## SrTiO3 [P4mm]
DFT-PBE results
remark: doubtful
birefringence (extraordinary less ordinary index): -0.101
experimental value: SrTiO3 (phase not stated): size of the birefringence = 0.0024 (single crystal, fully 18O-substituted, approximate low-temperature maximum, under 1.40 kV/cm along [110], rotating analyzer)

## AgCu2Sn [Pmm2]
DFT-PBEsol results
lattice constant a: 4.420 Å
lattice constant b: 5.596 Å
lattice constant c: 4.978 Å
density: 9.541 g/cm³
mean distance to the nearest neighbour: 2.721 Å

## Hg2MgHfSe4 [P-3m1]
PET-OMat-S (machine-learned potential) results
energy of formation: -0.62 eV/atom

## Sc2AuCdGe2 [Pmm2]
MACE-MPA-0 (machine-learned potential) results
lowest optical phonon at the zone centre (negative if imaginary): 28.13 cm⁻¹

## klockmannite copper(II) selenide [P63/mmc], at 6 GPa
DFT-PBEsol results
lattice constant a: 3.886 Å
lattice constant c: 16.70 Å
density: 6.500 g/cm³
mean distance to the nearest neighbour: 2.298 Å
shortest distance from Cu to its first shell of neighbours: 2.244 Å
longest distance from Cu to its first shell of neighbours: 2.379 Å
experimental value: CuSe (covellite type (B18), P63/mmc) at ambient pressure: a = 3.94, c = 17.25 Å; CuSe (klockmannite (α), P63/mmc) at ambient pressure: density = 5.99 g/cm³

## Y3Ga2N5 [C2/m]
DFT-PBEsol results
density: 6.139 g/cm³
mean distance to the nearest neighbour: 2.098 Å
lattice constant a: 10.14 Å
lattice constant b: 4.762 Å
lattice constant c: 6.893 Å
β of the conventional cell: 129.3 °

## WTaTe4 [P-6m2], +3% biaxial strain in the (0001) plane
rev-vdW-DF2 results
lattice constant a: 3.713 Å
lattice constant c: 13.71 Å
density: 8.880 g/cm³
mean distance to the nearest neighbour: 2.790 Å
shortest distance from W to its first shell of neighbours: 2.771 Å
longest distance from W to its first shell of neighbours: 2.771 Å

## chalcopyrite zinc germanium arsenide [I-42d]
DFT-PBE results
lowest optical phonon at the zone centre (negative if imaginary): 66.15 cm⁻¹